First-principles data

Task: estimate the SCAN+rVV10 result for UNi2Ge2 (I4/mmm) (+3% biaxial strain in the (100) plane, other dimensions held).
Answer: average DOS within approximately ±0.4 eV of the Fermi level 1.745 states/eV per atom and largest local spin magnetic moment μ_spin 2.351 μB